Simulation summary

## RuO4 adsorbed on hydroxylated hexagonal La2O3(0001), with 10.0 OH per nm², coverage 0.83 per nm², intact
r²SCAN+rVV10 results
remark: one of several forms of this termination; the surface is metastable, as it has a lower form
shortest bond from adsorbate O to surface La: 2.72 Å
shortest hydrogen bond (O-H···O, from the surface's H to the acceptor): 2.13 Å
largest change in Ru-O bond length on adsorption: 0.070 Å